DFT results

formula, symmetry, case, theory, remark, result
α-Po, -, "(3 1 1)-oriented surface, 11.9 Å slab", SOGGA, -, density of states within about 0.2 eV of the Fermi level 0.505 states/eV per atom
Y2ScIn3Se6, C2/m, "(0 1 0)-oriented surface, 18.0 Å slab", MS1, doubtful: it includes the strain energy of another functional's geometry, surface energy 0.6 J/m2
ordered In0.875Ga0.125P, Fmm2, "neutral P-on-In antisite (site 2 of 3), supercell of 32 atoms", DFT-HSE06, -, theoretical widest gap near the Fermi level 0.551 eV; theoretical gap between filled and empty levels 0.460 eV
Cs2KNaAu2As2, Pm, -, AM05, doubtful: it includes the strain energy of another functional's geometry, formation energy -0.5 eV/atom
Mn2TiSe4, Cm, "(0 1 0)-oriented surface, 5.2 Å slab", PBEsol+DMFT, -, largest lasting moment of a d shell in the paramagnet 4.724 μB; largest instantaneous moment of a d shell 4.754 μB
VCr3, P4/mmm, "Mn at the vanadium position, 1 out of 8", PET-OMat-S (machine-learned potential), -, substitution energy 0.1 eV
YVO4, I41/amd, "Na substituting for Y, 1 in 6", HLE17, -, net spin moment of the cell 2.002 μB; largest spin moment on one atom 0.260 μB
LiCaGaF6, P312, -, DFT-PBEsol, -, elastic constant C33 97.78 GPa; elastic constant C44 45.35 GPa; Poisson's ratio (Hill average) 0.290; longitudinal speed of sound in a polycrystal 5.632 km/s; transverse speed of sound in a polycrystal 3.063 km/s; elastic Debye temperature 443.0 K
ZrTe2, P63mc, -, rVV10, -, density of states within about 0.4 eV of the Fermi level 0.357 states/eV per atom
CaYAgS3, P21/m, -, DFT-PBEsol, -, volume 21 Å³/atom
BaNi2Si, P63/mmc, "neutral vacant Ni site, supercell of 32 atoms", DFT-HSE06, -, density of states within about 0.4 eV of the Fermi level 0.502 states/eV per atom
UNI, P4/nmm, "2D sheet, 2-layer-thick film", LDA+U, -, ionization energy 4.9 eV